Calculated properties

Y$_3$Zn$_4$Si$_4$ (#71), (010) surface plane, Y$_3$Zn$_4$Si$_4$ termination above Y$_3$Zn$_4$Si$_4$ by r2SCAN meta-GGA => surface energy 1.42 J/m²
Ba$_3$O (#67), (010) surface plane, a half layer of Ba termination above Ba and O by r²SCAN+rVV10 => surface energy 0.40 J/m²